Computed values

At the DFT-r2SCAN level, intermetallic Fe4Pd3Ni (I4/mmm) (ε_biax = +0.8% in the (001) plane) shows a net magnetic moment of 1.74 μB/atom. According to DFT-PBEsol, the zirconium chromium gallium carbide ZrCrGaC (P3m1) has a net magnetic moment of 0.29 μB/atom. According to DFT-r2SCAN, Ba2CoPO6 (Fm-3m) (antiferromagnetic order between adjacent (001) planes) has a net magnetic moment of 0.00 μB/atom. At the r²SCAN-L level, NbCo2 (P63/mmc) (+1.6% biaxial strain in the (0001) plane) shows a net magnetic moment of 0.51 μB/atom. At the r²SCAN+SOC level, GdOH (R-3m) (constrained to the AcOH lattice) shows a net magnetic moment of 2.33 μB/atom. According to DFT-HSE06, intermetallic FePt2Ni (Pmmm) has a net magnetic moment of 1.31 μB/atom. At the DFT-r2SCAN level, intermetallic Fe3Pt2Pd5 (P4/mmm) shows a net magnetic moment of 1.17 μB/atom. At the DFT-HSE06 level, Mn4CoGe (Cmmm) shows a net magnetic moment of 3.10 μB/atom. At the DFT-PBEsol level, intermetallic Ti2CoAu (P4/mmm) (remark: doubtful: it relaxed to a cell whose proportions differ from the given one's by over 8%) shows a net magnetic moment of 0.15 μB/atom. At the DFT-PBEsol level, KMnCl3 (Pm-3m) (-3% biaxial strain in the (111) plane, other dimensions held) shows a net magnetic moment of 0.00 μB/atom. At the DFT-PBEsol level, PuIn2 (Fd-3m) shows a net magnetic moment of 1.96 μB/atom. According to DFT (LDA), manganese aluminum (MnAl) (P4/mmm) (parallel spin configuration) has a net magnetic moment of 1.06 μB/atom.